DFT results

1. isolated Mg atom on a suspended pristine 1H-MoSe2 monolayer, at the relaxed adatom position: r2SCAN+rVV10 (remark: this method missed its lab check) perpendicular distance from the mid-plane of the sheet 3.79 Å
2. (101) surface of α-cristobalite SiO2 with a single-silanol density of 4.9 nm⁻², C atom (in C10H24MoN3; bonded to 3 H and N; one of 2 alike) of the adsorbed product of the step O-H* + Mo(NtBu)2(NMe2)2 → O-Mo(NtBu)2(NMe2)* + HNMe2, surface concentration Γ = 0.61 nm⁻²: PBEsol ΔSCF on r2SCAN+rVV10 geometries (remark: not checked against measurements; the product may have lower forms) core-level C 1s binding-energy shift (relative to C bonded to 3 H and N in gaseous Mo(NtBu)2(NMe2)2) 0.44 eV
3. gas-phase dissociative electron attachment e⁻ + BMe2(OSiH3) → BMe(OSiH3)⁻ (rearranged) + CH3: CCSD(T)//ωB97X-D3(BJ) (remark: not checked against measurements) thermochemical threshold E_th(0 K) 2.50 eV
4. molecular O2 at an interstitial site in a-In-Zn-O (In:Zn atomic ratio 5:1), at a site beside a void where it rests at charge 0 as a triplet O2 molecule, with O bonded to In at 2.64 Å, and O bonded to In at 2.47 Å: DFT-r2SCAN (remark: a learned potential made the glass; not checked against measurements, and a related check on crystals missed; one site in one model; includes a lasting rearrangement of the glass) effective correlation energy U 0.40 eV
5. amorphous InGaZnO4 (cooled at 270 K/ps), H atom (of a hydroxyl; nearest O at 1.006 and 1.55 Å; its O has Zn at 1.99 Å (which has 4 O), In at 2.17 Å (6 O), In at 2.45 Å (6 O)) at interstitial H (charge -1; as a hydroxyl; nearest metals Ga at 2.5 Å, Zn at 2.6 Å, Zn at 2.7 Å, In at 2.7 Å and Zn at 2.8 Å): LAK on r2SCAN geometries (remark: such values missed their lab check, which had only other elements; a learned potential made the glass; it may ionize in a larger cell; metals trap two of the electrons, and in HSE06 such forms are almost never as stable as charge +1; includes a lasting rearrangement of the glass) C_Q(²H) 0.173 MHz, EFG asymmetry parameter η 0.03
6. N2H4 adsorbed on TiN(111), with a full layer of O in the places of the next N, coverage 1.08 per nm², intact: RPBE (remark: the slab relaxes otherwise than in r2SCAN+rVV10; an idealized termination) minimum N-Ti distance between adsorbate N and surface Ti 2.19 Å
7. the reaction MoCl5* + Si* → MoCl4* + SiCl* on Si-terminated tetragonal MoSi2(112): harmonic transition-state theory on rev-vdW-DF2 (remark: this method missed its lab check on barriers; the surface itself rearranges; a lower path, on which other bonds change too, may exist; further bonds break past the saddle) log10 of the forward rate constant in s⁻¹ at 200 °C, per site at unit coverages 4.4, log10 of the forward rate constant in s⁻¹ at 300 °C, per site at unit coverages 5.9, log10 of the forward rate constant in s⁻¹ at 400 °C, per site at unit coverages 7.0, log10 of the backward rate constant in site⁻¹ s⁻¹ at 300 °C and unit coverages 5.7
8. V_O in amorphous In-Ga-Zn-O (In:Ga:Zn = 4:1:1 at. ratio), structure 3, 174 atoms per cell, E_F = E_C, μ = ½E(O2): HSE06 (relaxed in HSE06) (remark: a learned potential made the glass; not checked against measurements) formation energy of the energetically most favourable site, charge +2 2.01 eV, formation energy of the energetically most favourable site, charge 0 2.61 eV
9. amorphous Al2O3 with 7.2 F per nm², F atom (bonded to Xe) of intact adsorbed XeF2, coverage 0.90 per nm²: HSE06 ΔSCF on r2SCAN+rVV10 geometries (remark: its lab check passed, but had no case like this; one small patch, and a learned potential made the glass; the surface is metastable, as it has a lower form; at best metastable, as a reacted form is lower; less sure, as electrons probably drifted into a level that the hole pulls down) F 1s binding energy (referenced to the vacuum level of the adsorbate-free surface, calibrated to one measured line) 692.24 eV
10. the gas-phase dissociative electron attachment e⁻ + MgCl(NEt2) → Mg(NEt2)⁻ + Cl: PBE0-D3(BJ)//ωB97X-D3(BJ) (remark: not checked against measurements) thermochemical threshold E_th(0 K) 3.79 eV
11. Ta-O bond breaking by H2SO4(aq) in Ta2O5 modeled as a TaO(OH)2-OTaO(OH)2 cluster, 3 more waters included explicitly, 1 mol dm⁻³ etchant with its components already associated, metal first takes up the new ligand: r2SCAN-D4/SMD//B3LYP-D4 (remark: this method missed its lab check; in ωB97M-V/SMD it lies below a neighboring minimum, so is no barrier from that side; includes the metal's uptake of water; the metal may hold too few waters; forms with a further bridge, which can be much lower, were left out) relative Gibbs energy of the third transition state (hydrogen transfer, 25 °C, separated reactants = 0) -88.4 kJ/mol
12. zinc blende Al0.75Sc0.25N doped with Ti on 18.8% of cation sites, charge-compensated by cation vacancies on 6.25% of cation sites, stress-free, Al24Sc12Ti9N48 SQS supercell, one configuration: r2SCAN+rVV10 effective number of nearest neighbors of N 3.5, mean interatomic distance from N to its bonded neighbors 1.938 Å
13. tetragonal HfO2, Sc atom occupying a Hf lattice site: DFT-r2SCAN QTAIM charge of the Sc atom with the defect in the +1 charge state 2.13 e, QTAIM charge of the Sc atom with the defect in the -1 charge state 2.13 e
14. Ir(111) (clean surface), N atom (in NH2; bonded to 2 H, and to 2 Ir of the surface; one of 2 alike) of the adsorbed product of the step N2H4 → NH2* + NH2* (N2H4 dissociates at its N-N bond), surface concentration Γ = 0.98 nm⁻²: RPBE ΔSCF on r2SCAN+rVV10 geometries (remark: not checked against measurements; the product may have lower forms) binding-energy shift ΔE_B of the N 1s level from that of N bound to 2 H and one N in gaseous N2H4 after addition of the adsorbate-free surface's work function φ -1.91 eV
15. (11-21)[1-100] symmetric tilt grain boundary in hcp Ru: DFT-r2SCAN (remark: not checked against measurements) separation work 6.13 J/m2
16. Si-Si bond cleavage in SiH2(SiH3)-SiH3 (a cluster model of silicon) by H3PO4 in aqueous solution, reactants plus 3 explicit H2O, etchant conc. 1 M, direct non-adduct route: r2SCAN-D4/SMD//B3LYP-D4 (remark: this method missed its lab check; the change with temperature is unreliable) common logarithm of the transition-state theory (TST) rate per bond per second in 1 molar etchant at 80 °C -7.9, common logarithm of the transition-state theory (TST) rate per bond per second in 1 molar etchant at 160 °C -5.9